Simulation summary

amorphous Si3N4 with 4.3 NH2 and 4.3 NH per 100 Å² of surface, reaction MoOF4 → MoOF3* + F* at a full inhibitor layer of acetylacetone (enol) (bound by Hacac + NH2* → C5H7O2* + NH3; 3.4 per nm²), less one molecule per cell,, supercell area of 1.16 nm² | HSE06-D3(BJ)//r2SCAN+rVV10 (remark: not checked against measurements; an unconfirmed saddle; its edge-sharing tetrahedra may be unusually reactive; one patch of a glass that a learned potential made; other bonds change too; the slab has a lower form) | transition-state energy (relative to the separated reactants): 0.90 eV | activation barrier (from the adsorbed state): 2.04 eV | shift of the transition-state energy by the inhibitor (inhibited less uninhibited surface, each at its best site): 1.31 eV
amorphous Ta2O5 with 4.7 OH per nm², reaction [C2H5O]* + MoCl5 → Cl* + [C2H5O]MoCl4 at a full inhibitor layer of ethanol (bound by EtOH + OH* → C2H5O* + H2O; 4.7 per nm²), less one molecule per cell,, 1.27 nm² cell | r2SCAN+rVV10 (remark: not checked against measurements; from a constrained structure, not a true saddle; one patch of a glass that a learned potential made; the slab has a lower form; the top may be a constrained point on the way into the layer) | transition-state energy (relative to the separated reactants): -0.42 eV
a-Al2O3 with a surface OH coverage of 7.2 per nm², reaction O-H* + Mo(MeCp)(CO)2(NO) → O-Mo(CO)2(NO)* + MeCpH (Mo(MeCp)(CO)2(NO) = dicarbonyl(methylcyclopentadienyl)(nitrosyl)molybdenum) at a full inhibitor layer of acetic acid (bound by AcOH + OH* → C2H3O2* + H2O; 5.4 per nm²), supercell area of 1.11 nm² | ωB97M-V//r2SCAN+rVV10 (remark: not checked against measurements; one patch of a glass that a learned potential made; the reference layer relaxed to a lower form; the slab has a lower form) | transition-state energy (relative to the separated reactants): 2.73 eV | activation barrier (from the adsorbed state): 3.50 eV | shift of the transition-state energy by the inhibitor (inhibited less uninhibited surface, each at its best site): 2.12 eV | reaction energy (from the separated reactants to the adsorbed products): 2.03 eV | reaction energy (from the separated reactants to the separated products): 2.45 eV
W (110), bare, reaction Hf(NMe2)4 → Hf(NMe2)3* + NMe2* (Hf(NMe2)4 = tetrakis(dimethylamido)hafnium) at a full inhibitor layer of ethanol (bound by EtOH → C2H5O* + ½ H2; 6.7 per nm²), less one molecule per cell,, supercell area of 1.48 nm² | optB88-vdW//r2SCAN+rVV10 (remark: not checked against measurements; from a constrained structure, not a true saddle; the reference layer relaxed to a lower form) | transition-state energy (relative to the separated reactants): 2.26 eV | shift of the transition-state energy by the inhibitor (inhibited less uninhibited surface, each at its best site): 5.22 eV
Ru (0001), bare, reaction [C4H11O3P]* + Ru(PhEt)(Et-chd) → [C4H11O3P]Ru(PhEt)* + Et-chd (Ru(PhEt)(Et-chd) = (1-ethyl-1,4-cyclohexadiene)(ethylbenzene)ruthenium) at a full inhibitor layer of butylphosphonic acid (bound by BuPO3H2 → PC4H10O3* + ½ H2; 5.7 per nm²), supercell area of 1.57 nm² | r2SCAN+rVV10 (remark: not checked against measurements; from a constrained structure, not a true saddle; its electronic state is in doubt; the reference layer relaxed to a lower form) | transition-state energy (relative to the separated reactants): 6.24 eV
methylated amorphous SiO2 (a model of SiOCH), with 2.8 Si-CH3 and 1.4 OH per nm², reaction Ru(dmbd)(CO)3 → Ru(dmbd)(CO)2* + CO (Ru(dmbd)(CO)3 = tricarbonyl(2,3-dimethylbutadiene)ruthenium) at a full inhibitor layer of (dimethylamino)trimethylsilane (bound by SiMe3(NMe2) + H* → SiC3H9* + C2H7N; 0.7 per nm²), 1.45 nm² cell | rev-vdW-DF2//r2SCAN+rVV10 (remark: not checked against measurements; from a constrained structure, not a true saddle; one patch of a glass that a learned potential made; the slab may have a lower form) | transition-state energy (relative to the separated reactants): 1.43 eV | activation barrier (from the adsorbed state): 1.90 eV | shift of the transition-state energy by the inhibitor (inhibited less uninhibited surface, each at its best site): 0.45 eV
bare TiN(100) slab, reaction RuO4 → RuO3* + O* at a full inhibitor layer of pivalic acid (bound by tBuCOOH → C5H9O2* + ½ H2; 3.9 per nm²), supercell area of 1.78 nm² | r2SCAN+rVV10 (remark: not checked against measurements; from a constrained structure, not a true saddle; the reference layer relaxed to a lower form; the top may be a constrained point on the way into the layer) | transition-state energy (relative to the separated reactants): 0.13 eV | shift of the transition-state energy by the inhibitor (inhibited less uninhibited surface, each at its best site): 7.12 eV
a-HfO2 with a surface OH coverage of 6.7 per nm², reaction O-H* + HfCp2Me2 → O-Hf(C5H5)2Me* + CH4 (HfCp2Me2 = bis(cyclopentadienyl)dimethylhafnium) at a full inhibitor layer of (dimethylamino)trimethylsilane (bound by SiMe3(NMe2) + H* → SiC3H9* + C2H7N; 2.5 per nm²), less one molecule per cell,, supercell area of 1.19 nm² | optB88-vdW//r2SCAN+rVV10 (remark: not checked against measurements; one patch of a glass that a learned potential made) | transition-state energy (relative to the separated reactants): -0.03 eV | activation barrier (from the adsorbed state): 1.25 eV | shift of the transition-state energy by the inhibitor (inhibited less uninhibited surface, each at its best site): 0.43 eV | reaction energy (from the separated reactants to the adsorbed products): -1.84 eV | reaction energy (from the separated reactants to the separated products): -2.14 eV
a-InGaZnO4 with a surface OH coverage of 6.9 per nm², reaction O-H* + Hf(NMe2)4 → O-Hf(NMe2)3* + HNMe2 (Hf(NMe2)4 = tetrakis(dimethylamido)hafnium) at a full inhibitor layer of aniline (bound by aniline + OH* → C6H6N* + H2O; 4.3 per nm²), less one molecule per cell,, supercell area of 1.16 nm² | optB88-vdW//r2SCAN+rVV10 (remark: not checked against measurements; one patch of a glass that a learned potential made; the slab has a lower form) | transition-state energy (relative to the separated reactants): -0.26 eV | activation barrier (from the adsorbed state): 0.91 eV | shift of the transition-state energy by the inhibitor (inhibited less uninhibited surface, each at its best site): 1.74 eV | reaction energy (from the separated reactants to the adsorbed products): -0.99 eV | reaction energy (from the separated reactants to the separated products): -0.97 eV
amorphous SiBCN with 8% H (modelled as Si28B24N54C8H10), reaction B-C + NH3 → B-NH2 + H-C of one molecule with one B-C bond, lowest found in a search over such bonds | r2SCAN on r2SCAN+rVV10 geometries (remark: barely checked against measurements; the glass is a bond-switching model; this glass's gap and easiest reactions may be those of defects; probably about 0.2 eV too low, to judge by coupled cluster on molecules) | transition-state energy (relative to the free gas and the empty glass): 0.01 eV
disordered RuO2/Ru(0001) with 3.8 OH nm⁻², a stand-in for ruthenium's native oxide, reaction O-H* + Hf(NMe2)4 → O-Hf(NMe2)3* + HNMe2 (Hf(NMe2)4 = tetrakis(dimethylamido)hafnium), supercell area of 1.57 nm² | rev-vdW-DF2//r2SCAN+rVV10 (remark: r2SCAN+rVV10 missed its lab check on barriers; its electronic state is in doubt; one patch of a glass that a learned potential made) | transition-state energy (relative to the separated reactants): -2.79 eV
Mo (110), bare, reaction [C4H7O]* + Mo(PhEt)2 → [C4H7O]Mo(PhEt)* + PhEt (Mo(PhEt)2 = bis(ethylbenzene)molybdenum) at a full inhibitor layer of butanal (bound by butanal → C4H7O* + ½ H2; 5.9 per nm²), less one molecule per cell,, supercell area of 1.54 nm² | rev-vdW-DF2//r2SCAN+rVV10 (remark: not checked against measurements; from a constrained structure, not a true saddle; the true top may be higher) | transition-state energy (relative to the separated reactants): 2.89 eV | activation barrier (from the adsorbed state): 3.44 eV
hydrogenated a-SiC containing 42 atom % H (Si40C44H60 supercell), reaction Si-CH3 + HCl → Si-Cl + CH4 of one molecule with one Si-CH3 bond, at one 1.89 Å bond picked for a low product, with the attacked Si bonded to 4 C, and the leaving C to 3 H and 1 Si at angles of 104°, 109° and 122° to the bond | rev-vdW-DF2 on r2SCAN+rVV10 geometries (remark: barely checked against measurements; the glass is a bond-switching model; probably about 0.2 eV too low, to judge by coupled cluster on molecules; the highest of 2 saddles) | transition-state energy (relative to the free gas and the empty glass): 1.32 eV | activation barrier (from the molecule's lowest state beside the bond): 1.63 eV
hydroxylated monoclinic ZrO2(-111), with 4.5 bridging OH per nm², reaction Ru(tmm)(CO)3 → Ru(tmm)(CO)2* + CO (Ru(tmm)(CO)3 = tricarbonyl(trimethylenemethane)ruthenium) at a full inhibitor layer of aniline (bound by aniline + OH* → C6H6N* + H2O; 2.3 per nm²), less one molecule per cell,, 1.33 nm² cell | r2SCAN+rVV10 (remark: not checked against measurements; an unconfirmed saddle) | transition-state energy (relative to the separated reactants): 0.88 eV | activation barrier (from the adsorbed state): 1.86 eV | shift of the transition-state energy by the inhibitor (inhibited less uninhibited surface, each at its best site): 0.18 eV